DFT results

Task: estimate the BLYP result for a (100) slab of HgZrS₂ (space group No. 15) (film 6.2 angstroms in thickness).
Answer: electron affinity (EA) 4.06 eV

Q: What does DFT (r2SCAN) give for the (100) surface of BaMg2O3 (space group Immm) (7.1 Å film)?
A: The electron affinity (EA) is 1.46 eV.

Task: estimate the DFT-PBEsol result for a (112̄0) slab of InCdTlBr₆ (space group No. 149) (film 14.0 angstroms in thickness).
Answer: electron affinity (EA) 4.33 eV

Q: What does DFT (r2SCAN) give for a (001) surface slab of BiIrO₄ (ca. 7 Å thick, in the ordered crystal's own setting, outermost Bi sites occupied by As)?
A: The electron affinity (EA) is 6.01 eV.

Task: estimate the DFT-PBEsol result for the (100) surface of Cd5STe4 (space group I-4m2) (9.0 Å film).
Answer: electron affinity (EA) 4.05 eV

Task: estimate the MS1 result for a (110) slab of RbIO₃ (space group No. 31) (film 10.9 angstroms in thickness).
Answer: electron affinity (EA) 2.11 eV

Task: estimate the DFT-PBEsol result for a (112̄0) slab of SnInYBr₆ (space group No. 149) (film 7.4 angstroms in thickness).
Answer: electron affinity (EA) 3.14 eV

Q: What does r2SCAN+rVV10 give for a nanosheet of ThNAt (space group No. 129) (1-layer)?
A: The electron affinity (EA) is 2.82 eV.

Q: What does HISS+SOC give for a (110) slab of GaInNAs (space group No. 26) (film 6.6 angstroms in thickness)?
A: The electron affinity (EA) is 3.95 eV.

Q: What does DFT (r2SCAN) give for a (100) film of Rb2PBr5 (about 12 Å thick (on the ordered crystal's own axes), with I for the outermost Br)?
A: The electron affinity (EA) is 3.49 eV.

Task: estimate the HSE06+D3 result for a sheet of GaAlSeS (space group P3m1) (4 layers) (remark: doubtful).
Answer: electron affinity (EA) 3.21 eV

Task: estimate the DFT (r2SCAN) result for a (010) slab of GaAuSe₂ (space group No. 33) (film 12.8 angstroms in thickness).
Answer: electron affinity (EA) 3.77 eV

Task: estimate the hybrid DFT (HSE06) result for Se(O) (site 2 of 2) in a sheet of Co₂TeO₃Cl₂ (site fraction 1/12) (remark: doubtful).
Answer: electron affinity (EA) 5.16 eV

Q: What does DFT-PBEsol give for a (112̄0) slab of SrCsBr₃ (space group No. 148) (film 8.1 angstroms in thickness)?
A: The electron affinity (EA) is 2.25 eV.

Task: estimate the DFT-PBEsol result for a (110) slab of beta-Co₂As₂O₇ (space group No. 12) (film 14.9 angstroms in thickness) (remark: doubtful: the cells may differ in a second way, such as a distortion that only some of them made, so their differences needn't come from the stated change).
Answer: electron affinity (EA) 5.33 eV

Q: What does DFT (LDA) give for a nanosheet of SiSTe (space group No. 14) (1-layer)?
A: The electron affinity (EA) is 3.80 eV.

Q: What does hybrid DFT (HSE06) give for a (112̄0) slab of LuLiTe₂ (space group No. 164) (film 8.4 angstroms in thickness)?
A: The electron affinity (EA) is 3.32 eV.

Q: What does TASK give for the (001) surface of BaCrO4 (space group Cmcm) (7.9 Å film)?
A: The electron affinity (EA) is 3.75 eV.

Q: What does DFT-PBEsol give for a (010) slab of Bi₄Ga₄CdS (space group No. 160) (film 8.9 angstroms in thickness)?
A: The electron affinity (EA) is 3.86 eV.

Task: estimate the DFT (LDA) result for a (112̄0) slab of SnBa₂Te₃ (space group No. 164) (film 7.1 angstroms in thickness).
Answer: electron affinity (EA) 3.01 eV

Task: estimate the hybrid DFT (HSE06) result for a (010) slab of HgCdBeTe₃ (space group No. 8) (film 8.7 angstroms in thickness).
Answer: electron affinity (EA) 3.47 eV

Task: estimate the r2SCAN+D3(BJ) result for a sheet of ZrTiSnS6 (space group R3) (1 layer) (remark: doubtful).
Answer: electron affinity (EA) 5.91 eV

Q: What does DFT (r2SCAN) give for a (110) slab of ordered Sn₀.₅Ge₀.₂₅Si₀.₂₅ (space group No. 122) (H-terminated 6.4 Å slab)?
A: The electron affinity (EA) is 3.34 eV.

Q: What does hybrid DFT (HSE06) give for a (100) slab of Sc₂KRbAs₂O (space group No. 107) (film 8.7 angstroms in thickness)?
A: The electron affinity (EA) is 1.47 eV.